{"formula": "free-standing h-BN monolayer with one HCl molecule on it and a four-atom pore (one N and its three neighbours removed) whose 6 edge atoms are replaced by O", "case": "in its physisorption well", "xc": "HSE06-D3(BJ) on r²SCAN+rVV10 geometries", "calculated gap between the filled and empty levels at Γ (in a periodic sheet of 68 atoms) [eV]": 5.89}